[HSE06] 2H-AlN, Ca_Al–C_N pair, charge +1, spin 1/2, about Cs symmetry, nucleus: N with 3 Al at 1.90 to 1.94 Å and 1 Ca at 2.23 Å, with the most spin (remark: this charge is never the stable one): ¹⁴N isotropic hyperfine coupling constant = 22.4 MHz, ¹⁴N anisotropic hyperfine constant b (A∥ = a + 2b) = 35.1 MHz, ¹⁴N NQCC = 5.11 MHz, η = 0.00, site spin magnetisation (Voronoi-cell integration) = 0.742 electrons, s-projected spin magnetization within the atom's PAW sphere = 0.017 electrons
[HSE06 on r²SCAN geometries] a-InZnO (In:Zn = 5:1), In atom (bonded to 6 O; 2.96 Å from the defect) at interstitial H (charge -1; as H on metal; nearest metals In at 1.8 Å, In at 1.9 Å, In at 3.0 Å, In at 3.5 Å and Zn at 3.6 Å) (remark: such values missed their lab check, which had only other elements; a learned potential made the glass; usually not the lowest form at this charge): indium-115 quadrupolar coupling C_Q = -242 MHz
[rev-vdW-DF2] dissociation of SiI3N(C(CH3)(NCH3))(CH3)* into Me-amd* and SiI3* on Co/Si-terminated CoSi2(110), Me-amd: N,N'-dimethylacetamidinate (remark: the saddle is mainly another motion than the bond's breaking; further bonds break past the saddle): length of the breaking N-Si bond in the transition state = 1.76 angstrom, magnitude of the TS imaginary frequency with the slab atoms held fixed = 53 cm^-1, q_Bader(ads) at the TS = -0.11 e, ZPVE correction to the forward barrier height = 0.03 eV
[HSE06 on r²SCAN geometries] cubic SiC [F-43m], interstitial Si at the Si core of the Lomer edge dislocation, Burgers vector 1/2⟨110⟩, line along ⟨110⟩, glide plane (001), core structure: 5/7 ring, one defect per 12.3 Å of line (remark: the same calculation in r2SCAN missed its lab check in Si; an electronic state is unsure; the crystal between the cell's cores is strongly sheared): binding energy to the dislocation (positive = attractive) at a Fermi level 0.34 eV above the VBM = 4.82 eV, binding energy to the dislocation (positive = attractive) at a Fermi level 2.18 eV above the VBM = 7.88 eV
[PBEsol on HSE06 geometries] orthorhombic HfO2 [Pca2_1], O_i–O_i pair, charge -1, spin 1/2, about C1 symmetry, nucleus: Hf with 7 O at 2.05 to 2.24 Å, 2.05 Å from the atom with the most spin (remark: this charge is never the stable one; the electron may be partly the host's own): site spin magnetisation (Voronoi-cell integration) = -0.006 electrons
[r²SCAN+rVV10//rev-vdW-DF2] the reaction W((CH3)3CN)2(N(CH3)2)2(g) + 6 (CH3)3CNH2(g) → W(s) + 12 CH3CH2CH3(g) + 5 N2(g) (remark: this method missed its lab check, putting depositions too far uphill): reaction energy (electronic) = -1.13 eV, Δ_rG at 200 °C, p_i = 1 bar for every gas = -9.32 eV, Δ_rG at 300 °C, p_i = 1 bar for every gas = -10.85 eV, Δ_rG at 400 °C, p_i = 1 bar for every gas = -12.36 eV
[r²SCAN ΔSCF on r²SCAN+rVV10 geometries] hydroxylated α-Al2O3(0001) slab carrying 15.3 bridging OH groups per square nanometer of surface, C atom (in C2H6AlO; bonded to 3 H and Al) of the adsorbed product of the step O-AlMe2* + H2O2 → O-AlMe(OMe)* + H2O (earlier: AlMe3 monomer binds at O-H and loses Me as CH4), coverage 0.73 × 10¹⁴ cm⁻² (remark: its lab check passed, but had no case like this; the product may have lower forms): C 1s core-level binding energy (CLBE, from the surface's pre-adsorption vacuum level, aligned to one measured peak) = 287.77 eV
[r²SCAN+rVV10] polar orthorhombic (Pca21) Hf0.25Zr0.75O2 with Al on 6.25% of the cation sites and compensating vacancies on 1.56% of the O sites, fully relaxed, single Zr23Hf7Al2O63 SQS: Z*(Al), mean = 3.36 e, Z*(Zr), mean = 5.31 e, Z*(Hf), mean = 5.21 e, Z*(O), mean = -2.62 e
[PBEsol ΔSCF on r²SCAN+rVV10 geometries] pristine GaN(10-10), Cl atom (bonded to Hf, and to Ga of the surface; one of 4 alike) of intact adsorbed HfCl4, coverage 1.01 × 10¹⁴ cm⁻² (remark: its lab check passed, but had no case like this): Cl 2p3/2 core-level binding energy (CLBE, from the surface's pre-adsorption vacuum level, aligned to one measured peak) = 204.18 eV
[HSE06 (relaxed in HSE06)] O interstitial in amorphous In-Ga-Zn-O (In:Ga:Zn = 1:1:2) (remark: a learned potential made the glass; not checked against measurements; it may sooner change its charge at most sites; a lower hop is often missed): standard deviation over sites of the lowest single-hop barrier (charge 0, the O-O bond passes to another pair of O) = 0.20 eV
[PBE0-D3(BJ)//ωB97X-D3(BJ)] the gas-phase ligand exchange CoCp2 + Al(CH3)3 → Co(CH3)Cp + Al(CH3)2Cp (remark: not checked against measurements): relative enthalpy of the transition state at 298 K, quartet path, step 1/2, versus separated reactants = 14.2 kJ mol⁻¹
[r2SCAN] orthorhombic NiSi [Pnma], unsupported (100) film with a thickness of 1.28 nm, made, 20 atomic layers, Si termination top and bottom, bulk-truncated d_12(Si–Ni) = 0.87 Å, ordered F adatoms (5.4 nm⁻²) on the top face only, 300 K, I ∥ [001] (remark: not checked against measurements): ballistic Landauer conductance per unit width at μ − E_F = -0.2 eV = 4.48 G₀/nm, ballistic Landauer conductance per unit width at μ − E_F = -0.1 eV = 4.91 G₀/nm, ballistic Landauer conductance per unit width at μ − E_F = +0.1 eV = 5.62 G₀/nm, ballistic Landauer conductance per unit width at μ − E_F = +0.2 eV = 6.72 G₀/nm